Computed values

the fourth transition state in the aqueous cleavage of the B-N bond of B(NH2)2-NHB(NH2)2 (a cluster model of boron nitride) by water, 3 further explicit waters, in pure water, associative path; at this point: B-N breaks by ωB97M-V/SMD//B3LYP-D4 → Wiberg bond order between the central B and the leaving N 0.28, IAO charge on the central B atom 0.81 e, IAO partial charge of the leaving nitrogen atom -0.78 e
third transition state in the aqueous cleavage of the B-N bond of B(NH2)(OH)-NHB(NH2)2 (a cluster model of boron nitride) by HF, 3 further explicit waters, etchant at 1 mol/L, associative path; at this point: H transfer by ωB97M-V/SMD//B3LYP-D4 → Wiberg bond order between the central B and the leaving N 0.60, IAO charge on the central B atom 0.92 e, IAO partial charge of the leaving nitrogen atom -0.73 e